DFT results

cubic InAl3P4 in P-43m, Fe_In defect, an ordered alloy
functional: HSE06
d_min(Fe–P), q = 0: 2.38 angstrom
Fe off-site displacement, q = 0: 0.01 angstrom
d_min(Fe–P), q = -1: 2.40 angstrom
Fe off-site displacement, q = -1: 0.01 angstrom